We ran HSE06 on the (112̄0) face of Sc₂CSe (No. 160) (5.6 Å film) and found that its average nearest-neighbor distance ⟨d_NN⟩ is 2.213 Å, its slab thickness d between the centres of the outermost atoms is 4.313 Å and its minimum distance between any two atoms is 2.016 Å. When the (010) face of Au₄CuGa (No. 65) (10.9 Å film) is calculated with r2SCAN, the average nearest-neighbor distance ⟨d_NN⟩ is 2.677 Å, the slab thickness d between the centres of the outermost atoms is 8.814 Å and the minimum distance between any two atoms is 2.661 Å. We ran HSE06+D3 on a sheet of TaTe4I (P-1) (1 layer) and found that its average nearest-neighbor distance ⟨d_NN⟩ is 2.877 Å, its vertical distance between the top and bottom atoms is 4.481 Å, its lattice constant a is 6.668 Å and its b-axis length is 16.97 Å. When a two-dimensional crystal of CuAlTe₂ (No. 6) (2 layers) is calculated with r²SCAN+D3(BJ), the average nearest-neighbor distance ⟨d_NN⟩ is 2.631 Å, the vertical distance between the top and bottom atoms is 9.699 Å and the average spacing between neighboring layers is 6.305 Å. We ran HSE06 on the (100) face of SrGeOSe₂ (No. 19) (9.3 Å film) and found that its average nearest-neighbor distance ⟨d_NN⟩ is 2.109 Å, its slab thickness d between the centres of the outermost atoms is 9.295 Å and its minimum distance between any two atoms is 1.710 Å. We ran r2SCAN on the (101̄0) face of Sc₃RhGa₃Si₂ (No. 189) (5.7 Å film) and found that its average nearest-neighbor distance ⟨d_NN⟩ is 2.579 Å, its slab thickness d between the centres of the outermost atoms is 4.442 Å and its minimum distance between any two atoms is 2.509 Å. We ran r2SCAN on the (001) face of Mn₂Ge (No. 139) (12.3 Å film) and found that its average nearest-neighbor distance ⟨d_NN⟩ is 2.591 Å, its slab thickness d between the centres of the outermost atoms is 10.81 Å and its minimum distance between any two atoms is 2.557 Å. We ran r2SCAN on the (100) face of Nb₂Fe (No. 139) (4.7 Å film) and found that its average nearest-neighbor distance ⟨d_NN⟩ is 2.555 Å, its slab thickness d between the centres of the outermost atoms is 3.144 Å and its minimum distance between any two atoms is 2.359 Å. We ran r2SCAN on the (010) face of Hf₃PTe₃ (No. 11) (5.7 Å film) and found that its average nearest-neighbor distance ⟨d_NN⟩ is 2.620 Å, its slab thickness d between the centres of the outermost atoms is 4.857 Å and its minimum distance between any two atoms is 2.417 Å. When the (100) face of Na₂AgCl₃ (No. 139) (7.8 Å film) is calculated with HSE06, the average nearest-neighbor distance ⟨d_NN⟩ is 2.649 Å, the slab thickness d between the centres of the outermost atoms is 6.434 Å and the minimum distance between any two atoms is 2.534 Å. When the (112̄0) face of V₂RhC (No. 160) (5.7 Å film) is calculated with r2SCAN, the average nearest-neighbor distance ⟨d_NN⟩ is 2.073 Å, the slab thickness d between the centres of the outermost atoms is 4.477 Å and the minimum distance between any two atoms is 1.938 Å. We ran r2SCAN on the (010) face of Hf₂Se₃ (No. 11) (7.3 Å film) and found that its average nearest-neighbor distance ⟨d_NN⟩ is 2.577 Å, its slab thickness d between the centres of the outermost atoms is 6.481 Å and its minimum distance between any two atoms is 2.508 Å. We ran r2SCAN on the (110) face of VNiGa (No. 107) (7.5 Å film) and found that its average nearest-neighbor distance ⟨d_NN⟩ is 2.395 Å, its slab thickness d between the centres of the outermost atoms is 6.124 Å and its minimum distance between any two atoms is 2.343 Å. We ran PBEsol on a film with its surfaces parallel to the (101̄0) planes of TiPdIn (about 8 Å thick, with Ga for the outermost In) and found that its average nearest-neighbor distance ⟨d_NN⟩ is 2.576 Å, its vertical distance between the top and bottom atoms is 6.476 Å and its minimum distance d_min from a substitution site to any atom in the rest of the slab is 2.574 Å. When the (110) face of TiTaNiAu (No. 99) (9.0 Å film) is calculated with r2SCAN, the average nearest-neighbor distance ⟨d_NN⟩ is 2.563 Å, the slab thickness d between the centres of the outermost atoms is 6.927 Å and the minimum distance between any two atoms is 2.417 Å. We ran r2SCAN on the (101̄1) face of Ca₃Sn (No. 176) (12.4 Å film) and found that its average nearest-neighbor distance ⟨d_NN⟩ is 3.217 Å, its slab thickness d between the centres of the outermost atoms is 12.32 Å and its minimum distance between any two atoms is 3.135 Å. When the (110) face of MoRh₂Al (No. 123) (7.9 Å film) is calculated with r2SCAN, the average nearest-neighbor distance ⟨d_NN⟩ is 2.529 Å, the slab thickness d between the centres of the outermost atoms is 6.387 Å and the minimum distance between any two atoms is 2.475 Å. We ran r2SCAN on the (100) face of Sc₄CP₂ (No. 55) (12.9 Å film) and found that its average nearest-neighbor distance ⟨d_NN⟩ is 2.376 Å, its slab thickness d between the centres of the outermost atoms is 12.19 Å and its minimum distance between any two atoms is 2.208 Å. When a two-dimensional crystal of CdCl2-type CdBr₂ (1 layer) is calculated with r²SCAN+D3(BJ), the average nearest-neighbor distance ⟨d_NN⟩ is 2.790 Å, the vertical distance between the top and bottom atoms is 3.154 Å and the lattice constant a is 3.987 Å. When the (112̄0) face of ordered Cd₀.₇₅Hg₀.₂₅Te (No. 156) (9.2 Å film) is calculated with HSE06, the average nearest-neighbor distance ⟨d_NN⟩ is 2.781 Å, the slab thickness d between the centres of the outermost atoms is 7.366 Å and the minimum distance between any two atoms is 2.751 Å. We ran r²SCAN+D3(BJ) on a two-dimensional crystal of ZrMoS₂Te₂ (No. 8) (1 layer) and found that its average nearest-neighbor distance ⟨d_NN⟩ is 2.563 Å, its vertical distance between the top and bottom atoms is 3.428 Å, its lattice constant a is 3.526 Å and its b-axis length is 6.169 Å. When the (100) face of ordered Ba₀.₅Sr₀.₅Au₂ (No. 71) (4.7 Å film) is calculated with r2SCAN, the average nearest-neighbor distance ⟨d_NN⟩ is 3.008 Å, the slab thickness d between the centres of the outermost atoms is 2.534 Å and the minimum distance between any two atoms is 2.893 Å. We ran r2SCAN on the (101̄0) face of TiCoAl (No. 189) (8.0 Å film) and found that its average nearest-neighbor distance ⟨d_NN⟩ is 2.383 Å, its slab thickness d between the centres of the outermost atoms is 6.572 Å and its minimum distance between any two atoms is 2.301 Å. When the (001) surface of Ca3RhCu (Pmmn) (12.9 Å film) is calculated with r2SCAN, the average nearest-neighbor distance ⟨d_NN⟩ is 2.752 Å, the slab thickness d between the centres of the outermost atoms is 11.69 Å and the minimum distance between any two atoms is 2.447 Å.